First-principles data

r2SCAN+rVV10 predicts that a-SiB1.474N2.789 (3.127 g/cm3) (remark: a learned potential made the glass) has a modulus of elasticity of 352 GPa, an average bond length of 1.623 Å, an energy of formation ΔE_f of -0.965 eV/atom and a hydrostatic pressure P of 2.3 GPa.
r2SCAN meta-GGA predicts that Co-Fe-B-Ta metallic glass (36 at.% Fe, 7 at.% B and 7 at.% Ta, balance Co) (remark: a learned potential made the glass) has a density (d) of 9.146 g/cm^3, a mean coordination number ⟨r⟩ of 12.4, an average bond length of 2.541 Å and an energy of formation ΔE_f of 0.0513 eV/atom.
r2SCAN+rVV10 predicts that non-crystalline SiYAlBOx (Si:Y:Al:B = 59:21:10:10) (remark: a learned potential made the glass) has a density (d) of 3.018 g/cm^3, a modulus of elasticity of 76.0 GPa, an average cation coordination number of 4.50, an average bond length of 1.840 Å and an energy of formation ΔE_f of -3.13 eV/atom.
r2SCAN meta-GGA predicts that amorphous Co75P25 (remark: a learned potential made the glass) has a density (d) of 7.927 g/cm^3, a mean coordination number ⟨r⟩ of 11.8, an average bond length of 2.464 Å and an energy of formation ΔE_f of -0.163 eV/atom.
r2SCAN with HSE06's shift predicts that a-Si-C-O-H (40 at.% C, 9 at.% O and 8 at.% H, balance Si, 2.493 g/cm3) (remark: a learned potential made the glass; this method failed a lab check: refractive index) has a real part of the refractive index at 633 nm of 2.516.
r2SCAN meta-GGA predicts that a-B0.522N0.478:H (8 at.% H, 2.924 g/cm3) (remark: a learned potential made the glass) has a static relative permittivity of 8.44.
r2SCAN with HSE06's shift predicts that amorphous tantalum titanium hafnium zirconium oxide (Ta0.43Ti0.29Hf0.23Zr0.05O2.215) (remark: a learned potential made the glass) has a calculated optical band gap (Tauc) of 4.34 eV and a real part of the refractive index at 633 nm of 2.182.
r2SCAN+rVV10 predicts that amorphous Zr-doped SiO2 (12 cation % Zr) (remark: a learned potential made the glass) has a density (d) of 2.443 g/cm^3, a modulus of elasticity of 58.4 GPa, an average cation coordination number of 4.09, an average bond length of 1.672 Å and an energy of formation ΔE_f of -3.02 eV/atom.
r2SCAN meta-GGA gives amorphous Ge16Sb9Se45S30 (remark: a learned potential made the glass) a static relative permittivity of 8.69.
r2SCAN meta-GGA gives a-AlSiYON (15.4 at.% Al, 15 at.% Si, 10.1 at.% Y, 42.3 at.% O and 17.3 at.% N) (remark: a learned potential made the glass) a calculated energy gap including band tails of 3.37 eV.
r2SCAN+rVV10 gives amorphous aluminum hafnium zirconium oxide (Al0.39Hf0.37Zr0.24O1.805) (remark: a learned potential made the glass) a density (d) of 6.433 g/cm^3, a modulus of elasticity of 154 GPa, an average cation coordination number of 5.76, an average bond length of 2.022 Å and an energy of formation ΔE_f of -3.52 eV/atom.
r2SCAN with HSE06's shift gives amorphous La30B27Si23Al20 oxide (remark: a learned potential made the glass) a real part of the refractive index at 633 nm of 1.744.
r2SCAN+rVV10 predicts that amorphous Ti oxide (remark: a learned potential made the glass) has a density (d) of 3.936 g/cm^3, a modulus of elasticity of 125 GPa, an average cation coordination number of 5.68, an average bond length of 1.943 Å and an energy of formation ΔE_f of -3.29 eV/atom.
r2SCAN meta-GGA predicts that amorphous silicon lanthanum niobium bismuth oxide (Si0.43La0.24Nb0.19Bi0.14O1.905) (remark: a learned potential made the glass) has a static relative permittivity of 14.5.
r2SCAN meta-GGA predicts that amorphous tantalum titanium bismuth oxide (Ta0.5Ti0.4Bi0.1O2.2) (remark: a learned potential made the glass) has a static relative permittivity of 23.1.
r2SCAN+D3 predicts that a-S-Ge-Ga-Si (25 at.% Ge, 15 at.% Ga and 5 at.% Si, balance S) (remark: a learned potential made the glass) has a per-atom formation energy of -0.431 eV/atom.